Computed values

crystal  space group  system  theory  remark  result
monoclinic hafnium oxide  -  silicon–hydrogen defect pair (Si_Hf–H_i), charge -1, C1 symmetry, local vibrational mode: the 4th highest of 6, a bend or wag of H across its bond to Si  DFT (r2SCAN)  its lab check passed, but had no case like this  wave number within the harmonic approximation 919 1/cm; wavenumber ν̃ in the harmonic approximation (Si-30 replacing Si-28 on the defect's Si site) 913 1/cm; harmonic frequency ω with an O atom 1.63 Å away from the defect's Si labeled as ¹⁸O instead of ¹⁶O 916 1/cm
H-covered Si(001)-2×1  -  band of the scissor of BH2 bonded to two Si (one mode per cell) at the reacting site after the step BH3(g) + H* → BH2* + H2(g) (at a surface Si atom), 2.4 nm² cell  rev-vdW-DF2  the product may have lower forms  wave number (harmonic) 1044 1/cm
clean β-Si3N4(0001) surface  -  gain peak (mostly the symmetric C-H stretch of CH3 bonded to C) in the infrared difference spectrum (after less before, reacting groups only, field normal to the surface, 20 cm-1 line width) of the step Hf(NEtMe)4 → Hf(NEtMe)3* + NEtMe*, 1.5 nm² cell  r2SCAN+rVV10  such values missed their lab check in r2SCAN+rVV10; the product may have lower forms  wave number (harmonic) 3002 1/cm
α-cristobalite SiO2(101) surface with 4.9 single silanol groups per nm²  -  band of the Si-O stretch of OH bonded to Si (mixed with the motion of the slab's own bonds; one mode per cell) at the reacting site before the step O-HfCl3* + H2O → O-HfCl2(OH)* + HCl (earlier: HfCl4 binds at O-H and loses Cl as HCl), 1.6 nm² cell  r2SCAN+rVV10  such values missed their lab check in r2SCAN+rVV10  wave number (harmonic) 929 1/cm; harmonic wavenumber with deuterium substituted for hydrogen 909 1/cm
4H-silicon carbide  -  titanium–hydrogen defect pair (Ti_Si–H_i), 4H polytype, charge -1, Cs symmetry, local vibrational mode: the 3rd highest of 3  HSE06 at r2SCAN's lattice  -  wave number within the harmonic approximation 1267 1/cm
α-alumina  R-3c, no. 167  carbon–zirconium defect pair (C_Al–Zr_Al), charge +2, C3 symmetry, local vibrational mode: the 2nd highest of 2, mostly of atoms other than the defect's C  PBEsol at r2SCAN's lattice  its lab check passed, but had no case like this  wave number within the harmonic approximation 1034 1/cm